Relaxed structures from a DFT study of a Si dangling bond (backed by two Si and one Ge) near the interface of HfO2/SiO2 on Si0.75Ge0.25(001) strained to Si

They can include metastable forms and reference structures, such as a clean host or a free molecule. Learned potentials proposed many of the starting structures, and made any amorphous part.

A reaction's end (Ge22H6Hf33O131Si100), relaxed in r2SCAN:
292
Lattice="10.8885 0 0 0 10.8885 0 1.0626 -0.3853 38.1647" pbc="T T T"
O 2.843 2.77 0.086
O 8.311 8.14 0.131
Si 4.05 3.866 0.221
Si 9.478 9.274 0.196
Si 1.595 1.752 0.328
Si 2.001 7.062 0.291
Si 4.071 9.395 0.277
Si 7.206 6.984 0.399
Si 7.505 1.806 0.485
Si 9.145 3.576 0.483
Ge 2.829 0.062 1.541
Si 0.246 8.143 1.496
Si 8.518 0.056 1.633
Si 5.679 2.779 1.606
Si 3.073 5.512 1.635
Ge 5.59 8.185 1.627
Ge 8.305 5.394 1.731
Ge 0.068 2.759 1.764
Si 4.296 1.38 2.935
Ge 1.559 4.217 2.992
Si 9.81 6.795 2.958
Si 1.521 9.526 2.967
Ge 7.022 9.619 2.965
Si 6.917 4.096 3.132
Si 4.337 6.812 3.107
Si 9.768 1.298 3.173
Ge 8.404 8.166 4.343
Si 5.615 0.047 4.37
Ge 2.933 2.742 4.353
Si 8.347 2.718 4.425
Si 0.204 5.513 4.43
Si 2.913 8.205 4.366
Si 0.26 -0.04 4.467
Si 5.652 5.478 4.511
Si 1.59 1.374 5.799
Si 6.977 1.373 5.751
Si 4.259 4.111 5.781
Si 9.736 4.102 5.775
Si 7.043 6.837 5.819
Si 1.568 6.859 5.752
Si 9.742 9.525 5.771
Si 4.287 9.554 5.764
Ge 8.357 0.008 7.134
Ge 5.613 2.723 7.14
Si 2.968 0.049 7.161
Si 0.211 2.738 7.155
Ge 2.907 5.487 7.158
Si 8.411 5.479 7.166
Si 5.658 8.201 7.162
Ge 11.07 8.153 7.166
Si 9.738 1.376 8.522
Si 1.543 4.111 8.546
Ge 7 4.126 8.535
Si 4.317 6.825 8.542
Ge 1.571 9.573 8.536
Si 4.294 1.377 8.582
Si 9.724 6.804 8.595
Si 7.009 9.542 8.559
Si 5.691 0.035 9.931
Si 11.039 0.008 9.906
Ge 8.358 2.707 9.944
Si 2.95 2.799 9.898
Si 5.633 5.473 9.941
Si 11.094 5.453 9.947
Si 8.36 8.188 9.94
Ge 2.962 8.181 9.951
Si 1.555 1.401 11.129
Si 9.7 4.118 11.284
Si 1.56 6.813 11.323
Si 6.985 6.832 11.288
Si 9.696 9.549 11.347
Si 4.372 9.567 11.284
Si 7.001 1.352 11.394
Si 4.311 4.119 11.355
Ge 2.959 0.111 12.507
Ge 11.057 2.663 12.541
Si 2.975 5.538 12.698
Ge 8.329 5.476 12.698
Ge 5.68 8.194 12.745
Si 11.093 8.185 12.68
Si 8.337 -0.017 12.791
Si 5.662 2.739 12.766
Ge 1.563 4.076 13.88
Si 1.643 9.601 13.873
Si 4.287 1.335 14.077
Si 9.77 1.321 14.06
Si 9.743 6.849 14.079
Si 6.983 4.105 14.177
Si 4.231 6.915 14.182
Ge 7.037 9.527 14.342
Si 2.639 2.507 15.229
Si 10.921 5.213 15.232
Si 0.544 0.181 15.299
Si 8.717 2.963 15.325
Si 3.251 8.771 15.352
Si 5.053 10.415 15.395
Si 5.832 5.771 15.453
Si 8.254 7.839 15.623
O 1.566 1.383 15.741
O 9.819 4.102 15.796
O 7.046 6.775 15.903
H 0.804 5.822 16.336
O 3.067 3.309 16.575
O 8.203 2.177 16.667
O 11.187 10.25 16.705
H 5.294 -0.053 16.81
O 2.474 8.656 16.827
O 5.102 5.45 16.886
O 8.89 8.085 17.124
Si 1.274 9.372 17.684
O 6.497 3.571 17.979
Si 2.59 3.369 18.12
Si 7.883 2.738 18.153
O 1.079 3.987 18.24
Si 5.31 4.62 18.249
O 10.047 5.925 18.155
Si 9.786 7.511 18.363
O 11.215 8.262 18.381
O 9.242 3.496 18.634
O 2.684 1.891 18.733
H 5.655 8.564 18.702
O 3.837 4.194 18.789
Si 10.516 4.51 18.817
O 1.957 10.27 18.84
O 7.451 1.581 19.159
H 5.496 7.086 19.307
O 5.939 5.544 19.446
O 5.296 8.055 19.438
Si 2.068 0.758 19.694
O 8.985 7.749 19.778
O 0.575 1.296 20.058
O 6.672 10.182 20.163
Si 7.54 0.626 20.45
O 10.725 4.749 20.387
O 9.132 0.306 20.606
O 2.932 0.563 21.035
Si 6.378 5.149 20.992
Si 10.403 1.054 21.23
O 7.824 4.495 21.214
Si 9.152 7.995 21.381
Hf 5.935 8.804 21.375
O 5.26 4.117 21.579
O 6.341 6.623 21.674
O 7.091 1.294 21.838
O 3.268 5.761 21.825
O 10.322 8.948 21.767
Hf 9.712 4.473 22.002
O 10.049 2.433 22.08
O 9.277 6.577 22.221
O 4.152 8.236 22.18
O 7.787 8.558 22.163
O 2.826 3.134 22.318
O 1.544 7.693 22.309
Si 3.871 4.348 22.352
O 11.042 0.277 22.499
Si 2.997 7.167 22.568
O 5.311 10.338 22.708
Hf 3.156 1.006 22.956
O 11.289 4.825 23.307
Hf 0.671 9.223 23.292
Hf 7.548 6.642 23.495
O 2.549 9.953 23.471
Hf 6.543 0.848 23.689
O 4.883 1.982 23.755
O 1.591 1.798 23.906
O 3.827 4.582 24.008
O 6.459 4.994 23.973
Hf 10.429 1.526 24.13
O 8.849 4.856 24.099
O 8.409 1.971 24.185
O 3.313 7.162 24.238
O 5.866 7.587 24.244
Hf 1.833 3.811 24.335
Hf 4.441 9.175 24.258
O 11.447 7.809 24.822
Hf 10.415 6.018 24.902
O 8.716 7.44 24.947
O 10.62 10.58 24.893
O 6.229 10.12 25.019
O 3.722 0.33 25.213
Hf 7.497 3.591 25.169
Hf 5.025 5.897 25.154
O 10.987 3.067 25.418
O 1.361 5.462 25.642
O 6.563 1.65 25.703
Hf 4.528 2.19 25.889
O 2.703 3.004 26.066
O 5.581 3.995 26.09
Hf 2.147 7.3 26.169
O 3.699 8.761 26.173
O 6.694 6.245 26.491
O 3.749 6.003 26.679
O 8.591 9.748 26.683
O 9.764 5.973 26.772
Hf 6.806 -0.264 26.894
Hf 8.283 7.567 26.943
Hf 10.511 10.4 26.947
O 1.445 0.758 27
O 1.266 9.1 27.027
O 7.985 3.732 27.064
Hf 3.011 10.454 27.05
O 9.916 1.434 27.184
Hf 0.929 2.699 27.316
O 4.681 0.865 27.513
O 6.474 8.8 27.708
Hf 6.499 4.891 28.055
O 1.938 6.888 28.238
O 9.961 7.922 28.18
O 7.256 1.104 28.34
O 10.376 3.891 28.361
Hf 8.864 2.469 28.53
O 2.227 3.774 28.485
O 4.894 3.639 28.609
Hf 3.367 5.454 28.657
O 8.009 6.149 28.717
Hf 9.94 5.833 28.911
O 5.215 6.366 29.012
O 2.762 9.701 29.016
O 10.607 10.314 29.032
Hf 0.823 8.491 29.133
Hf 5.588 1.848 29.358
O 0.915 1.845 29.506
Hf 5.754 8.311 29.542
O 7.288 3.441 29.56
O 5.397 10.465 29.824
O 3.717 1.485 30.056
O 11.055 6.917 30.274
O 9.266 1.856 30.429
Hf 2.348 2.947 30.36
O 2.898 5.09 30.546
O 7.372 8.194 30.519
Hf 10.888 0.47 30.74
Hf 3.589 10.34 30.673
O 9.526 4.643 30.895
O 4.388 8.446 31.041
O 0.915 9.341 31.041
O 5.841 2.48 31.395
Hf 7.917 3.219 31.547
O 1.937 0.836 31.761
O 1.043 3.666 31.811
Si 10.564 4.482 32.112
Si 7.7 8.386 32.089
O 3.49 3.356 32.233
O 7.062 4.906 32.225
Hf 11.153 7.847 32.292
O 9.871 0.071 32.434
O 2.38 7.189 32.417
O 9.16 7.824 32.357
O 7.45 9.932 32.47
Hf 2.501 5.161 32.616
Si 4.823 2.578 32.67
O 7.797 1.686 32.789
O 11.221 5.792 32.78
O 6.488 7.569 32.902
O 3.201 9.816 32.857
O 4.253 1.096 33.049
Si 8.398 0.225 33.078
Si 2.74 0.454 33.147
O 4.713 5.921 33.095
Hf 4.043 7.93 33.109
O 9.744 3.565 33.213
Si 6.363 5.917 33.237
O 5.433 3.3 34.002
O 11.19 8.702 34.085
O 1.916 0.762 34.466
O 2.426 5.17 34.581
O 8.254 0.043 34.703
O 7.176 5.821 34.652
Si 9.967 3.416 34.872
O 3.407 7.586 34.971
O 11.495 2.867 35.211
O 8.777 2.488 35.417
O 9.627 4.895 35.416
O 9.251 7.452 35.395
O 3.478 2.527 35.484
Si 5.105 2.78 35.527
Si 10.75 8.12 35.515
Si 1.945 1.947 35.582
Si 8.479 6.043 35.607
Si 2.43 6.425 35.596
Si 7.794 1.219 35.709
O 6.182 1.546 35.667
O 11.812 6.957 35.884
O 5.441 3.778 36.779
O 10.809 9.198 36.764
O 1.85 1.26 37.048
O 2.842 5.854 37.068
O 7.866 5.972 37.112
O 8.116 0.756 37.216
H 5.786 9.585 37.237
H 10.711 3.631 37.334
O 4.018 7.913 37.969

A reaction's end (Ge22H6Hf33O131Si100), relaxed in r2SCAN:
292
Lattice="10.8885 0 0 0 10.8885 0 1.0626 -0.3853 38.1647" pbc="T T T"
O 2.852 2.761 0.076
O 8.322 8.13 0.126
Si 4.056 3.861 0.221
Si 9.484 9.269 0.2
Si 1.602 1.747 0.326
Si 2.007 7.057 0.291
Si 4.08 9.386 0.275
Si 7.213 6.978 0.401
Si 7.51 1.801 0.484
Si 9.152 3.569 0.482
Ge 2.838 0.054 1.537
Si 0.254 8.138 1.497
Si 8.524 0.05 1.631
Si 5.686 2.773 1.605
Si 3.079 5.505 1.635
Ge 5.598 8.179 1.627
Ge 8.313 5.387 1.73
Ge 0.076 2.753 1.762
Si 4.306 1.372 2.933
Ge 1.569 4.208 2.992
Si 9.82 6.787 2.957
Si 1.532 9.518 2.966
Ge 7.032 9.611 2.964
Si 6.927 4.088 3.131
Si 4.346 6.803 3.106
Si 9.777 1.289 3.17
Ge 8.415 8.157 4.342
Si 5.627 0.038 4.367
Ge 2.944 2.733 4.351
Si 8.357 2.709 4.423
Si 0.215 5.504 4.429
Si 2.924 8.195 4.365
Si 5.662 5.469 4.509
Si 0.27 10.84 4.464
Si 6.991 1.361 5.75
Si 1.6 1.365 5.795
Si 4.271 4.101 5.779
Si 9.748 4.09 5.773
Si 1.58 6.848 5.752
Si 7.055 6.827 5.816
Si 4.301 9.544 5.761
Si 9.755 9.515 5.768
Ge 8.374 -0.001 7.133
Ge 5.624 2.711 7.137
Si 2.981 0.039 7.153
Si 0.223 2.728 7.155
Ge 2.92 5.476 7.158
Si 8.424 5.468 7.161
Ge 11.082 8.143 7.164
Si 5.673 8.19 7.159
Si 9.756 1.364 8.526
Si 1.558 4.098 8.547
Ge 7.016 4.111 8.527
Si 4.332 6.814 8.539
Ge 1.588 9.564 8.527
Si 4.303 1.366 8.578
Si 9.738 6.79 8.591
Si 7.027 9.529 8.556
Si 5.701 0.021 9.919
Si 11.069 -0.003 9.905
Ge 8.372 2.695 9.942
Si 2.961 2.785 9.902
Si 11.11 5.442 9.946
Si 5.649 5.455 9.931
Ge 2.975 8.173 9.944
Si 8.38 8.175 9.936
Si 1.579 1.385 11.148
Si 9.721 4.101 11.282
Si 1.576 6.807 11.319
Si 7.003 6.81 11.272
Si 9.731 9.532 11.336
Si 4.386 9.556 11.278
Si 7.003 1.34 11.381
Si 4.325 4.108 11.352
Ge 2.996 0.099 12.529
Ge 11.07 2.647 12.554
Si 8.353 -0.038 12.748
Si 2.993 5.535 12.69
Ge 8.353 5.465 12.687
Ge 5.682 8.159 12.72
Si 11.123 8.176 12.692
Si 5.663 2.719 12.765
Ge 1.588 4.074 13.873
Si 1.683 9.586 13.896
Si 9.753 1.293 14.048
Si 4.324 1.315 14.12
Si 6.996 4.094 14.149
Si 9.769 6.826 14.079
Si 4.244 6.901 14.19
Ge 7.08 9.479 14.268
Si 2.642 2.506 15.231
Si 10.932 5.183 15.234
Si 0.533 0.168 15.282
Si 8.71 2.948 15.314
Si 5.851 5.745 15.441
Si 3.298 8.767 15.387
Si 5.175 10.374 15.405
Si 8.269 7.814 15.605
O 1.476 1.446 15.677
O 9.828 4.067 15.795
O 7.071 6.743 15.881
H 0.799 5.792 16.349
O 3.044 3.264 16.61
O 8.149 2.185 16.657
O 11.215 10.259 16.709
H 3.09 0.432 16.793
O 5.126 5.387 16.859
O 2.497 8.655 16.854
O 5.639 10.676 16.967
H 6.537 0.095 17.125
O 8.896 8.087 17.108
H 3.67 0.402 17.251
Si 1.281 9.364 17.694
Si 2.567 3.387 18.149
O 6.45 3.527 18.076
Si 7.845 2.713 18.161
O 1.045 3.991 18.234
O 10.002 5.91 18.156
Si 5.301 4.649 18.277
Si 9.775 7.504 18.352
O 11.215 8.239 18.363
O 9.206 3.467 18.649
O 2.636 1.943 18.845
O 3.807 4.24 18.792
Si 10.48 4.495 18.809
O 1.91 10.263 18.887
O 7.459 1.458 19.088
O 5.939 5.575 19.446
Si 2.014 0.757 19.729
O 8.995 7.753 19.783
O 11.395 1.269 20.072
O 6.633 10.076 20.149
Si 7.489 0.553 20.42
O 10.701 4.734 20.381
O 9.075 0.254 20.653
Si 6.367 5.185 20.963
O 2.873 0.554 21.077
Si 10.345 1.031 21.248
O 7.81 4.526 21.239
Si 9.179 7.995 21.381
Hf 5.973 8.794 21.469
O 5.259 4.155 21.59
O 6.36 6.657 21.668
O 10.351 8.952 21.749
O 7.006 1.25 21.787
O 3.229 5.753 21.827
Hf 9.697 4.466 21.995
O 10.002 2.421 22.085
O 4.124 8.228 22.053
O 9.298 6.581 22.23
O 7.835 8.57 22.207
O 2.829 3.137 22.339
O 1.525 7.69 22.321
Si 3.868 4.361 22.355
O 11.004 0.278 22.524
Si 2.99 7.179 22.537
O 5.377 10.271 22.736
Hf 3.118 1.029 22.976
O 11.275 4.818 23.308
Hf 0.668 9.228 23.295
Hf 7.564 6.635 23.489
O 2.559 9.944 23.469
Hf 6.551 0.854 23.688
O 4.879 1.961 23.752
O 1.559 1.813 23.907
O 3.822 4.599 24.012
O 6.452 5.006 23.976
Hf 10.407 1.535 24.145
O 8.841 4.861 24.108
O 8.38 1.972 24.164
O 3.327 7.2 24.212
O 5.863 7.612 24.201
Hf 1.825 3.828 24.337
Hf 4.421 9.187 24.285
O 11.44 7.821 24.828
Hf 10.411 6.025 24.899
O 8.712 7.445 24.947
O 10.615 10.591 24.907
O 6.197 10.148 25.049
Hf 5.022 5.92 25.144
O 3.692 0.34 25.218
Hf 7.481 3.603 25.171
O 10.975 3.081 25.426
O 1.363 5.477 25.632
O 6.559 1.668 25.707
Hf 4.524 2.196 25.891
O 2.697 3.007 26.061
O 5.57 4.009 26.088
Hf 2.14 7.312 26.172
O 3.7 8.769 26.19
O 6.684 6.264 26.483
O 3.744 6.018 26.669
O 8.581 9.76 26.683
O 9.769 5.986 26.772
Hf 6.796 -0.254 26.914
Hf 8.279 7.579 26.944
O 1.435 0.768 27.011
O 1.264 9.112 27.032
Hf 10.5 10.407 26.957
O 7.979 3.748 27.062
Hf 3 10.467 27.065
O 9.904 1.443 27.185
Hf 0.922 2.708 27.319
O 4.675 0.875 27.513
O 6.474 8.805 27.714
Hf 6.493 4.906 28.05
O 1.93 6.896 28.233
O 9.957 7.939 28.179
O 7.25 1.122 28.348
O 10.371 3.904 28.362
Hf 8.859 2.484 28.534
O 2.225 3.782 28.48
O 4.889 3.651 28.605
Hf 3.362 5.463 28.652
O 8.004 6.164 28.709
Hf 9.936 5.845 28.911
O 5.209 6.375 29.007
O 2.754 9.712 29.026
O 10.602 10.325 29.038
Hf 0.818 8.502 29.139
Hf 5.584 1.868 29.363
O 0.908 1.859 29.506
Hf 5.751 8.315 29.546
O 7.284 3.46 29.56
O 5.396 10.472 29.819
O 3.714 1.495 30.053
O 11.051 6.926 30.272
O 9.261 1.87 30.429
Hf 2.343 2.957 30.358
O 2.894 5.099 30.539
O 7.369 8.193 30.523
Hf 10.885 0.481 30.745
Hf 3.593 10.35 30.678
O 9.522 4.656 30.893
O 4.387 8.456 31.043
O 0.904 9.35 31.047
O 5.836 2.494 31.393
Hf 7.914 3.231 31.551
O 1.933 0.845 31.759
O 1.04 3.676 31.808
Si 10.56 4.491 32.111
Si 7.696 8.393 32.093
O 3.486 3.366 32.229
O 7.059 4.918 32.225
Hf 11.149 7.856 32.3
O 9.865 0.083 32.435
O 2.377 7.199 32.416
O 9.156 7.832 32.361
O 7.446 9.941 32.463
Hf 2.498 5.17 32.615
Si 4.818 2.587 32.67
O 7.789 1.694 32.785
O 11.218 5.8 32.78
O 6.483 7.579 32.908
O 3.198 9.824 32.855
O 4.25 1.102 33.038
Si 8.391 0.234 33.076
Si 2.735 0.462 33.146
O 4.709 5.93 33.094
Hf 4.039 7.937 33.115
O 9.739 3.571 33.208
Si 6.359 5.926 33.241
O 5.43 3.306 34.001
O 11.186 8.709 34.089
O 1.913 0.767 34.464
O 2.424 5.174 34.577
O 8.246 0.047 34.699
O 7.172 5.827 34.654
Si 9.964 3.419 34.87
O 3.401 7.589 34.972
O 11.493 2.87 35.205
O 8.773 2.49 35.41
O 9.625 4.899 35.41
O 9.248 7.456 35.393
O 3.475 2.533 35.477
Si 5.102 2.785 35.528
Si 10.747 8.123 35.519
Si 1.943 1.951 35.582
Si 8.477 6.046 35.609
Si 2.426 6.426 35.598
Si 7.791 1.223 35.709
O 6.178 1.55 35.663
O 11.807 6.956 35.879
O 5.442 3.781 36.777
O 10.812 9.199 36.766
O 1.852 1.262 37.045
O 2.839 5.852 37.066
O 7.867 5.969 37.113
O 8.117 0.757 37.212
H 5.797 9.574 37.234
H 10.714 3.623 37.33
O 4.029 7.902 37.964

A reaction's end (Ge22H6Hf33O131Si100), relaxed in r2SCAN:
292
Lattice="10.8885 0 0 0 10.8885 0 1.0626 -0.3853 38.1647" pbc="T T T"
O 2.849 2.765 0.083
O 8.318 8.134 0.129
Si 4.055 3.862 0.219
Si 9.483 9.271 0.195
Si 1.6 1.748 0.327
Si 2.007 7.06 0.29
Si 4.079 9.391 0.278
Si 7.211 6.98 0.398
Si 7.51 1.802 0.484
Si 9.151 3.572 0.483
Ge 2.836 0.057 1.54
Si 0.252 8.14 1.496
Si 8.525 0.052 1.632
Si 5.686 2.776 1.605
Si 3.079 5.508 1.634
Ge 5.597 8.182 1.628
Ge 8.312 5.39 1.73
Ge 0.075 2.755 1.764
Si 4.304 1.376 2.935
Ge 1.567 4.213 2.992
Si 9.818 6.791 2.957
Si 1.529 9.522 2.967
Ge 7.03 9.615 2.966
Si 6.925 4.092 3.132
Si 4.345 6.807 3.107
Si 9.775 1.294 3.172
Ge 8.413 8.161 4.343
Si 5.624 0.043 4.37
Ge 2.942 2.738 4.353
Si 8.356 2.714 4.425
Si 0.212 5.509 4.43
Si 2.921 8.2 4.367
Si 0.269 -0.044 4.467
Si 5.661 5.474 4.511
Si 1.6 1.369 5.799
Si 6.987 1.368 5.752
Si 4.268 4.106 5.781
Si 9.746 4.097 5.775
Si 7.053 6.832 5.82
Si 1.577 6.853 5.753
Si 4.297 9.549 5.764
Si 9.752 9.52 5.771
Ge 8.367 0.004 7.135
Ge 5.623 2.719 7.141
Si 2.978 0.045 7.161
Si 0.222 2.734 7.156
Ge 2.917 5.482 7.16
Si 8.422 5.474 7.166
Ge 11.08 8.149 7.167
Si 5.669 8.196 7.162
Si 9.749 1.371 8.523
Si 1.555 4.105 8.548
Ge 7.012 4.121 8.536
Si 4.329 6.821 8.543
Ge 1.582 9.569 8.537
Si 4.306 1.372 8.583
Si 9.736 6.799 8.596
Si 7.02 9.536 8.561
Si 5.702 0.031 9.933
Si 11.051 0.002 9.908
Ge 8.371 2.701 9.945
Si 2.962 2.793 9.9
Si 11.107 5.448 9.949
Si 5.646 5.469 9.942
Si 8.373 8.182 9.942
Ge 2.975 8.178 9.951
Si 1.568 1.394 11.132
Si 9.713 4.113 11.284
Si 1.575 6.809 11.323
Si 7 6.826 11.29
Si 9.709 9.543 11.35
Si 4.384 9.563 11.287
Si 7.015 1.345 11.395
Si 4.326 4.113 11.356
Ge 2.97 0.105 12.515
Ge 11.07 2.657 12.541
Si 2.991 5.535 12.696
Ge 8.344 5.469 12.7
Ge 5.695 8.191 12.746
Si 11.108 8.178 12.681
Si 8.351 -0.024 12.795
Si 5.679 2.733 12.766
Ge 1.578 4.073 13.875
Si 1.653 9.593 13.884
Si 4.303 1.333 14.08
Si 9.784 1.317 14.063
Si 9.759 6.842 14.079
Si 6.998 4.098 14.179
Si 4.252 6.907 14.182
Ge 7.054 9.518 14.348
Si 2.656 2.511 15.226
Si 10.939 5.207 15.232
Si 0.561 0.183 15.305
Si 8.733 2.959 15.329
Si 3.271 8.761 15.351
Si 5.068 10.408 15.394
Si 5.849 5.762 15.458
Si 8.273 7.827 15.628
O 1.585 1.384 15.736
O 9.839 4.096 15.798
O 7.075 6.754 15.898
H 0.828 5.812 16.334
O 3.073 3.314 16.573
O 8.223 2.17 16.669
O 11.221 10.274 16.732
H 5.298 -0.064 16.815
O 2.504 8.656 16.84
O 5.105 5.437 16.874
O 8.929 8.078 17.117
Si 1.294 9.368 17.686
O 6.494 3.56 17.956
Si 7.879 2.734 18.149
Si 2.613 3.366 18.122
O 10.08 5.917 18.151
O 1.092 3.962 18.257
Si 5.332 4.644 18.259
Si 9.809 7.499 18.365
O 11.24 8.262 18.389
O 9.239 3.494 18.641
O 2.715 1.871 18.715
O 3.853 4.195 18.79
Si 10.525 4.497 18.819
H 4.995 9.272 18.831
O 2.03 10.225 18.867
O 7.453 1.566 19.151
O 5.982 5.533 19.44
O 4.652 8.671 19.507
H 3.694 8.82 19.55
Si 2.108 0.753 19.694
O 9.02 7.735 19.782
O 0.613 1.28 20.048
O 6.739 10.12 20.124
Si 7.575 0.585 20.421
O 10.724 4.745 20.39
O 9.173 0.305 20.57
O 2.976 0.546 21.029
Si 6.359 5.17 20.974
Si 10.43 1.055 21.216
O 7.809 4.532 21.269
Si 9.152 7.995 21.385
Hf 5.901 8.798 21.353
O 5.252 4.129 21.58
O 6.301 6.643 21.67
O 7.114 1.231 21.818
O 3.229 5.742 21.836
O 10.306 8.967 21.782
Hf 9.704 4.474 22.001
O 10.058 2.429 22.065
O 7.776 8.54 22.145
O 9.296 6.583 22.236
O 4.125 8.216 22.184
O 2.821 3.119 22.314
Si 3.863 4.337 22.35
O 1.527 7.691 22.303
O 11.076 0.287 22.489
Si 2.973 7.148 22.58
O 5.36 10.277 22.689
Hf 3.135 1.011 22.965
O 11.283 4.822 23.311
Hf 0.664 9.226 23.294
Hf 7.534 6.633 23.471
O 2.551 9.946 23.459
Hf 6.558 0.828 23.675
O 4.886 1.946 23.73
O 1.584 1.806 23.917
O 3.823 4.563 24.01
O 6.452 4.988 23.978
Hf 10.425 1.53 24.12
O 8.843 4.848 24.099
O 8.402 1.967 24.167
O 3.294 7.147 24.244
O 5.853 7.574 24.25
Hf 1.824 3.818 24.346
Hf 4.437 9.156 24.252
O 11.436 7.811 24.821
Hf 10.399 6.022 24.894
O 8.691 7.43 24.939
O 10.61 10.584 24.883
O 6.208 10.119 25.019
O 3.702 0.332 25.202
Hf 7.491 3.587 25.165
Hf 5.019 5.887 25.159
O 10.976 3.061 25.421
O 1.344 5.461 25.646
O 6.562 1.644 25.689
Hf 4.523 2.181 25.872
O 2.7 3 26.07
O 5.574 3.984 26.092
Hf 2.135 7.296 26.172
O 3.689 8.759 26.166
O 6.678 6.241 26.499
O 3.737 5.997 26.68
O 8.581 9.746 26.672
O 9.751 5.973 26.766
Hf 6.797 -0.265 26.892
Hf 8.27 7.562 26.937
Hf 10.5 10.397 26.942
O 1.434 0.754 26.995
O 1.258 9.098 27.023
Hf 3.002 10.453 27.044
O 7.976 3.729 27.062
O 9.906 1.429 27.185
Hf 0.923 2.695 27.319
O 4.673 0.866 27.501
O 6.466 8.8 27.705
Hf 6.492 4.888 28.059
O 1.93 6.888 28.239
O 9.953 7.922 28.173
O 7.246 1.105 28.336
O 10.368 3.89 28.358
Hf 8.856 2.468 28.527
O 2.218 3.775 28.485
O 4.885 3.644 28.619
Hf 3.362 5.453 28.659
O 8.002 6.147 28.718
Hf 9.933 5.832 28.906
O 5.208 6.367 29.014
O 2.754 9.702 29.011
O 10.599 10.313 29.027
Hf 0.814 8.49 29.129
Hf 5.58 1.849 29.357
O 0.91 1.844 29.502
Hf 5.749 8.31 29.541
O 7.282 3.438 29.56
O 5.389 10.465 29.818
O 3.71 1.483 30.051
O 11.044 6.918 30.271
O 9.26 1.853 30.426
Hf 2.342 2.946 30.359
O 2.888 5.089 30.546
O 7.367 8.196 30.518
Hf 10.882 0.468 30.736
Hf 3.58 10.338 30.668
O 9.521 4.639 30.894
O 4.382 8.447 31.039
O 0.91 9.34 31.038
O 5.836 2.475 31.394
Hf 7.913 3.217 31.547
O 1.931 0.835 31.758
O 1.039 3.662 31.812
Si 10.56 4.479 32.111
Si 7.695 8.386 32.088
O 3.487 3.355 32.231
O 7.058 4.903 32.225
Hf 11.148 7.845 32.29
O 9.867 0.068 32.431
O 2.375 7.187 32.415
O 9.155 7.823 32.357
O 7.445 9.931 32.471
Hf 2.496 5.159 32.616
Si 4.819 2.575 32.669
O 7.794 1.684 32.789
O 11.217 5.79 32.777
O 6.483 7.567 32.9
O 3.194 9.814 32.854
O 4.248 1.093 33.046
Si 8.395 0.223 33.077
Si 2.734 0.452 33.144
O 4.709 5.92 33.095
Hf 4.038 7.928 33.107
O 9.74 3.563 33.213
Si 6.359 5.915 33.237
O 5.431 3.296 33.999
O 11.187 8.699 34.083
O 1.912 0.76 34.464
O 2.423 5.168 34.581
O 8.253 0.041 34.703
O 7.174 5.82 34.651
Si 9.965 3.414 34.872
O 3.403 7.585 34.969
O 11.493 2.865 35.21
O 8.775 2.486 35.417
O 9.626 4.894 35.415
O 9.249 7.451 35.394
O 3.476 2.525 35.482
Si 5.104 2.777 35.526
Si 10.749 8.118 35.514
Si 1.944 1.944 35.581
Si 8.477 6.042 35.607
Si 2.427 6.423 35.595
Si 7.794 1.217 35.71
O 6.181 1.543 35.667
O 11.809 6.955 35.884
O 5.442 3.775 36.776
O 10.81 9.197 36.762
O 1.853 1.258 37.048
O 2.842 5.853 37.067
O 7.866 5.97 37.112
O 8.117 0.753 37.216
H 5.796 9.58 37.237
H 10.717 3.627 37.333
O 4.027 7.908 37.967
